At the HSE06 level, tetragonal Ni5SiAs (P4/mmm) (+0.5% [001] uniaxial strain) (remark: without LO-TO splitting) shows a highest phonon wavenumber at q = 0 (without LO–TO splitting) of 325 cm^-1.
At the r2SCAN level, Cs2TeCl2Br4 (I4/mmm) (on the lattice of Rb2TeCl2Br4) shows a calculated minimum direct band gap of 2.559 eV.